DFT results

With r2SCAN+rVV10, we obtain for a (011) slab of aluminum vanadium oxide Al$_{2}$VO$_{5}$ (space group Cmcm) an electron work function of 4.64 eV.